First-principles data

formula	case	functional	remark	result
bare Ru(0001) slab	reaction [C7H5O2]* + Ru(tmm)(CO)3 → [C7H5O2]Ru(tmm)(CO)2* + CO (Ru(tmm)(CO)3 = tricarbonyl(trimethylenemethane)ruthenium) at a full inhibitor layer of benzoic acid (bound by PhCOOH → C7H5O2* + ½ H2; 1.9 per nm²), 1.57 nm² cell	rev-vdW-DF2//r2SCAN+rVV10	not checked against measurements	reaction energy to the adsorbed products, relative to the separated reactants 0.84 eV; ΔEr for non-interacting reactants going to non-interacting products 1.00 eV
amorphous HfO2 with 6.7 OH per nm²	reaction [C6H6N]* + InMe3 → Me* + [C6H6N]InMe2 (InMe3 = trimethylindium) at a full inhibitor layer of aniline (bound by aniline + OH* → C6H6N* + H2O; 4.2 per nm²), less one molecule per cell,, 1.19 nm² cell, gas at 10 Pa	transition-state theory on optB88-vdW//r2SCAN+rVV10	not checked against measurements; from a constrained structure, not a true saddle; one patch of a glass that a learned potential made; the products lie above the transition state; with estimated vibrations	log10 of the forward rate constant from the adsorbed state (s⁻¹) at 250 °C 0.2